gaseous OsBr, name: osmium monobromide / ωB97M-V//ωB97X-D3(BJ) / cation energy change on optimisation from the neutral molecule's geometry -0.01 eV / ΔE_relax (anion, neutral geometry → anion geometry) -0.24 eV
splitting of surface-bound BC into surface-bound B and C atoms on (110)-oriented, Al-terminated Al3Ta / optB88-vdW//rev-vdW-DF2 (remark: the same calculation in rev-vdW-DF2 missed its lab check) / E_a from the adsorbed reactant 2.13 eV
gas-phase oxidative addition Ir(MeCp) + H2O → IrH(MeCp)(OH) / r²SCAN-D4//ωB97X-D3(BJ) (remark: the same calculation in ωB97M-V missed its lab check on transition metals' reaction enthalpies; strong spin-orbit coupling is left out) / H(products) − H(reactants) at 298 K -285.2 kJ mol⁻¹
MAX-phase V2GaC / RPBE + Boltzmann transport (remark: the same calculation in r2SCAN missed its lab check) / electron-phonon resistivity at 673 K along [100] 45.6 μΩ cm / ρ_ph along the c axis at 673 K 95.2 μΩ cm / ρ_ph,avg at 673 K (average over directions) 55.2 μΩ cm
*AlHF → *AlF + *H on the Al/Co-terminated CoAl(110) facet / optB88-vdW//rev-vdW-DF2 (remark: the same calculation in rev-vdW-DF2 missed its lab check) / E_a from the adsorbed reactant 0.02 eV
amorphous indium-zinc oxide (1:2 In:Zn), 14 O atoms (those within 4 Å of the defect) at an O vacancy (charge 0; the missing O was bonded to 2 In and 2 Zn; nearest metals In at 1.5 Å, Zn at 1.9 Å, In at 2.6 Å, Zn at 3.0 Å and Zn at 3.0 Å) / r2SCAN meta-GGA (remark: not checked against measurements; a learned potential made the glass) / mean initial-state ΔE_B(O 1s) relative to the same atoms with no defect -0.02 eV
strontium aluminum silicide SrAl2Si2 (space group P-3m1, trigonal), r2SCAN-optimized geometry / LAK (remark: its Fermi surface is small, so slight doping could change this greatly) / G/A (ballistic) across (0001) 0.00456 ×10¹⁵ S/m² / G/A (ballistic) across (10-10) 0.00824 ×10¹⁵ S/m² / G/A (ballistic) across (11-20) 0.00833 ×10¹⁵ S/m² / G/A (ballistic) across (10-11) 0.00775 ×10¹⁵ S/m²
bixbyite In2O3, substitutional Er on the In site, In site with C2 symmetry, neutral charge state / r2SCAN meta-GGA / nearest-neighbor Er–O distance (2 O atoms) 2.18 angstrom / stretching force constant between erbium and each of its 2 nearest oxygen atoms 5.8 eV/Å² / distance from Er to each of its 3rd to 4th closest O neighbors 2.23 angstrom / radial force constant per pair for the 3rd to 4th shortest Er–O distances 4.8 eV/Å² / interatomic distance r between Er and its 5th–6th closest O atoms 2.29 angstrom / bond-stretching force constant k between Er and its 5th through 6th closest O atoms 3.2 eV/Å²
a free-standing (011) film of 4 cation layers cut from polar orthorhombic (Pca21) ZrO2, polar axis c, 1×2 cell, with 1 × (O²⁻ added on the positive face and O²⁻ taken off on the negative face) per 76 Å² cell, faces named by its polarization as cut / r²SCAN+rVV10 (remark: not checked against measurements; the film left that phase as it relaxed, and what it became depends on the search) / relaxation of the metal-layer spacing d_1,2 compared with the bulk crystal (first layer on the positive side of the polarization) -42.8 % / relaxation of the metal-layer spacing d_2,3 compared with the bulk crystal (first layer on the positive side of the polarization) 38.7 % / relaxation of the metal-layer spacing d_3,4 compared with the bulk crystal (first layer on the positive side of the polarization) -25.6 %
zirconium silicide ZrSi2 (space group Cmcm, orthorhombic), Si monovacancy / r²SCAN + transition-state theory with r²SCAN vibrations (remark: this method missed its lab check on diffusion in compounds) / log10 of the defect diffusion coefficient along the a axis in cm²/s at 300 °C -13.3
SiO2/Si(001), Si dangling bond (backed by three Si, a model of the Pb1 centre) near the interface, 0.6 Å into the Si from interface 2, total charge 0, reaction: Si-H + H2O → Si-OH + H2 / HSE06 hybrid DFT (remark: one path at one site in one model; the products have a lower arrangement; not checked against measurements) / energy of the transition state relative to the final state 1.54 eV / reaction energy -0.05 eV
Ti adatom on free-standing 1L 1H-MoTe2 with one top-face Te atom exchanged for O / HSE06+rVV10 on r²SCAN+rVV10 geometries (remark: the same calculation in r2SCAN+rVV10 missed its lab check) / maximum binding energy over all sites, relative to the free atom (positive = bound) 5.49 eV / transition-state energy for penetration relative to the free atom -1.33 eV / energy of the most strongly bound site measured from the adatom state on the pristine sheet -3.66 eV / energy at the top of the pass-through path measured from the adatom state on the pristine monolayer 0.50 eV